Computed values

HSE06 hybrid DFT run on half-Heusler NiHfSi finished: computed minimum direct band gap = 1.62 eV, computed fundamental gap including spin–orbit effects = 0.83 eV, computed lowest direct bandgap including spin-orbit interaction = 1.46 eV
r2SCAN meta-GGA run on Ag4Mg2ScY (#166) finished: Drude plasma frequency = 4.94 eV, square root of the mean-square Fermi velocity = 5.45 ×10⁵ m/s, λ × ρ0 = 11.9 ×10⁻¹⁶ Ω m², minimum plasma energy ħω_p = 4.81 eV, maximum plasma energy ħω_p = 5.00 eV, ρλ along the most favorable axis = 11.4 ×10⁻¹⁶ Ω m²
r2SCAN meta-GGA run on Pr2Ni12As7 (P-6) finished: average volume per atom = 14.0 Å³/atom
r²SCAN+rVV10 run on C18H20Li2O12 (#2) finished: bulk modulus B = 17 GPa